At the r2SCAN+rVV10 level, amorphous Zn$_{0.4}$Ga$_{0.27}$Al$_{0.17}$Sn$_{0.16}$O$_{1.38}$ (remark: a learned potential made the glass) shows a material density of 5.260 g/cm³, a Young modulus of 118 GPa, an average number of nearest neighbors per cation of 4.58, an avg. bond length of 1.943 Å and a formation energy E$_f$ of -2.04 eV/atom.
At the r2SCAN+rVV10 level, amorphous Al$_{0.38}$Y$_{0.32}$Si$_{0.3}$O$_x$N$_y$ (N/(N+O) = 0.13) (remark: a learned potential made the glass) shows a material density of 3.707 g/cm³, a Young modulus of 112 GPa, an average number of nearest neighbors per cation of 4.85, an avg. bond length of 1.984 Å and a formation energy E$_f$ of -3.08 eV/atom.
According to r2SCAN+rVV10, amorphous Y46Hf38Al16 oxynitride with 35% N (remark: a learned potential made the glass) has a material density of 6.682 g/cm³, a Young modulus of 130 GPa, an average number of nearest neighbors per cation of 5.57, an avg. bond length of 2.185 Å and a formation energy E$_f$ of -2.95 eV/atom.
At the r2SCAN+rVV10 level, amorphous Ge$_{0.53}$Ti$_{0.22}$Si$_{0.19}$Nb$_{0.06}$O$_{2.03}$ (remark: a learned potential made the glass) shows a material density of 3.489 g/cm³, a Young modulus of 52.9 GPa, an average number of nearest neighbors per cation of 4.20, an avg. bond length of 1.760 Å and a formation energy E$_f$ of -2.35 eV/atom.
According to r2SCAN+rVV10, amorphous As$_{29}$Ga$_{19}$Te$_{52}$ (remark: a learned potential made the glass) has a material density of 5.337 g/cm³, a Young modulus of 25.7 GPa, a mean coordination of 2.89, an avg. bond length of 2.631 Å and a formation energy E$_f$ of -0.0765 eV/atom.
At the r2SCAN+rVV10 level, amorphous Al$_{0.61}$B$_{0.39}$O$_{1.5}$ (remark: a learned potential made the glass) shows a material density of 2.674 g/cm³, a Young modulus of 102 GPa, an average number of nearest neighbors per cation of 4.01, an avg. bond length of 1.680 Å and a formation energy E$_f$ of -2.93 eV/atom.
At the r2SCAN+rVV10 level, amorphous Ga$_{19}$Ge$_{27}$S$_{54}$ (remark: a learned potential made the glass) shows a material density of 3.563 g/cm³, a Young modulus of 37.7 GPa, a mean coordination of 3.05, an avg. bond length of 2.355 Å and a formation energy E$_f$ of -0.410 eV/atom.
According to r2SCAN+rVV10, amorphous Bi$_{0.45}$Hf$_{0.06}$Si$_{0.05}$Te$_{0.44}$O$_{1.775}$ (remark: a learned potential made the glass) has a material density of 6.940 g/cm³, a Young modulus of 43.4 GPa, an average number of nearest neighbors per cation of 4.71, an avg. bond length of 2.133 Å and a formation energy E$_f$ of -1.48 eV/atom.